Calculated properties

Compound; Symmetry; System; Method; Remark; Result
spinel Al2ZnS4; -; aluminum-on-zinc antisite defect (Al_Zn); r²SCAN with HSE06 band edges; -; "(1+/0) CTL above the VBM 3.37 eV; (1+/0) CTL below the CBM 0.06 eV"
GeS2O6; P21/c; missing oxygen atom (V_O), site 4e at 0.28 0.17 0.97, in the growth that favours it most; r²SCAN with HSE06 band edges; -; "defect formation energy ΔH_D,q (q = +2, E_F = E_V) -1.54 eV; defect formation energy ΔH_D,q (q = +1, E_F = E_V) -0.40 eV; defect formation energy ΔH_D,q (q = 0, E_F = E_V) 1.85 eV; defect formation energy ΔH_D,q (q = -1, E_F = E_V) 5.86 eV; defect formation energy ΔH_D,q (q = -2, E_F = E_V) 10.16 eV"
zinc-blende CdS; F-43m; hydrogen at an interstitial site (H_i); DFT-HSE06; -; "(1+/0) CTL above the VBM 2.08 eV; (1+/0) CTL below the CBM 0.03 eV"
K3Ge(OH)S3·H2O; P-1; K vacancy, site 2i at 0.25 0.74 0.44; r²SCAN with HSE06 band edges; further charges may be stable; "zero-phonon line energy E_ZPL for capture of an electron by the defect with charge 0 3.14 eV; lattice relaxation energy for electron capture by the 0 charge state 1.06 eV; mean phonon energy ħω for electron capture at q = 0 63 meV; classical electron capture barrier for charge state 0 1.02 eV; emission peak energy for radiative electron capture in charge state 0 2.08 eV; 300 K emission peak width (FWHM) for capture of a CBM electron by the 0 charge state 0.66 eV"
CuCsBr3 (0 1 1) surface; C2221; outermost layer half a plane of Br, subsurface CuBr; r²SCAN+rVV10; -; outward shift δz of outer Br atoms with respect to mid-slab 0.17 Å
SiGe; -; cobalt diffusing interstitially, ordered zinc-blende, +1 charge state, unpaired electrons: 2; DFT-r2SCAN; -; migration energy E_m for 3D transport 0.72 eV
BiZnTi6 (1 0 0) surface; Pm-3; outermost layer Ti2Bi, subsurface Ti; DFT-r2SCAN; -; work function Φ 3.78 eV
anatase (TiO2); -; potassium at an interstitial site (K_i); DD-RSH-CAM; -; "zero-phonon line for hole capture in charge state 0 4.11 eV; Franck-Condon shift d_FC for capture of a hole by a center of charge 0 1.02 eV; average phonon energy for hole capture in charge state 0 88 meV; S (Huang–Rhys, lower bound) for h⁺ capture at q = 0 11.7; classical nonradiative hole-trapping barrier (defect charge 0 before capture) 2.32 eV; luminescence band maximum for radiative capture of a hole by the defect with charge 0 3.08 eV"
Ga4As3N (1 1 1) surface; P-43m; outermost layer half a plane of Ga, subsurface As3N; DFT-r2SCAN; -; work function Φ 5.63 eV
Rh2MnO4; Fd-3m; -; r²SCAN+U; -; formation energy from the elements -1.33 eV per atom
Cs2O2; Immm; nitrogen-on-oxygen substitution (N_O); r²SCAN+rVV10 with HSE06 band edges; -; "zero-phonon line for hole capture in charge state -1 2.77 eV; Franck-Condon shift d_FC for capture of a hole by a center of charge -1 0.79 eV; average phonon energy for hole capture in charge state -1 88 meV; classical nonradiative hole-trapping barrier (defect charge -1 before capture) 1.24 eV; luminescence band maximum for radiative capture of a hole by the defect with charge -1 1.98 eV; photoluminescence linewidth at 300 K for recombination of a valence-band hole with the defect in charge state -1 0.64 eV"
Rh2Se3; Pbcn; -; DFT-r2SCAN; -; first-neighbor distance r(Rh–Se) 2.44 Å
NiBaO2; Cmcm; -; r²SCAN+U; -; formation energy from the elements -2.01 eV per atom
CoSi3P3 (1 0 0) surface; P21; outermost layer half a plane of Si, subsurface 2 P, Si and Si, from the bulk band edges; DFT-HSE06; -; EA 3.82 eV
Cr3GaN; P-4m2; (110) surface, ending in half a plane of Cr over CrGaN; DFT-r2SCAN; -; work function Φ 4.17 eV
Ba3In4O9; R32; (02-27) surface, ending in Ba2In2O4 (out of Ba3In4O7) over O, from the bulk band edges; DFT-r2SCAN; -; EA 2.68 eV
CuYBaTe2Se; Cmcm; iron-on-copper substitution (Fe_Cu), in the growth that favours it most; r²SCAN+rVV10 with HSE06 band edges; -; midgap formation energy 0.62 eV
h-BN; -; magnesium-magnesium pair (Mg_B–Mg_B); DFT-HSE06; "Mg_B–Mg_B can rearrange into a lower defect; shallow levels aren't counted"; minimum stable defect charge q -2 e
CdZnSe2; I-42d; Se on Cd's site; r²SCAN+rVV10 with HSE06 band edges; -; "zero-phonon line energy E_ZPL for capture of an electron by the defect with charge +1 1.42 eV; lattice relaxation energy for electron capture by the +1 charge state 0.50 eV; mean phonon energy ħω for electron capture at q = +1 19 meV; HR factor S, lower limit (e⁻ capture, charge state +1) 25.9; classical electron capture barrier for charge state +1 0.42 eV; emission peak energy for radiative electron capture in charge state +1 0.92 eV"
NaBS2; R-3c; fluorine-on-sulfur substitution (F_S), site 18e at 0.24 0 0.25, in the growth that favours it most; r²SCAN with HSE06 band edges; -; midgap formation energy 1.23 eV
AlN; P63mc; beryllium diffusing interstitially, wurtzite, +2 charge state; DFT-r2SCAN; The lowest form's or the saddle's largest moves, in the smaller cell and then in HSE06, add up to over 0.8 Å, so HSE06's value is less sure; "migration barrier in the (0 0 1) plane 0.94 eV; upper bound for the barrier height of long-range 3-D migration 1.77 eV"
ZrHfO4; Pc; lanthanum-scandium pair (La_Hf–Sc_Hf), an ordered alloy; DFT-HSE06; -; pairing energy (energy released on pairing) for La_Hf^{1-} + Sc_Hf^{1-} ⇌ (La_Hf–Sc_Hf)^{2-} -0.09 eV
Zr2Sc6N (1 0 0) surface; C2/c; outermost layer Sc3Zr, subsurface N; DFT-r2SCAN; -; work function Φ 3.96 eV
ZnCd3Se4; P-43m; neutral missing cadmium atom (V_Cd), Cd-rich; r²SCAN+rVV10; -; E_f 3.71 eV